## Y<sub>2</sub>HfZrZn<sub>12</sub> in P-6m2, #187
r2SCAN-L results
volume per atom: 17.0 Å³/atom

## Cu<sub>2</sub>GeSSe<sub>2</sub> in Cmc2<sub>1</sub>, #36
PET-OMat-S (machine-learned potential) results
volume per atom: 21.0 Å³/atom